With DFT-PBEsol, we obtain for GeSi₂ [P3̄m1] ((0001) in-plane biaxial strain of -1.5%) a lowest q = 0 optical phonon frequency ν_opt (minus sign if imaginary) of 73.17 cm⁻¹, an isotropic average of the lattice thermal conductivity tensor at 300 K of 64.43 W/mK, a lattice thermal conductivity perpendicular to the c axis at 300 K of 70.03 W/mK, a κL,c(300 K) of 53.22 W/mK and an average lattice thermal conductivity of the isotopically pure crystal at 300 K of 73.69 W/mK.